First-principles data

PET-OMAD-S (machine-learned potential) predicts that Ga at the Al position in Cu7Al (#225) (1 in 4) has a ΔE_sub of 0.2 eV.

DFT-r2SCAN gives S at the Te position (site 1 of 2) in Y8Bi3SbTe4 (#166) (1 in 8) a ΔE_sub of -0.7 eV.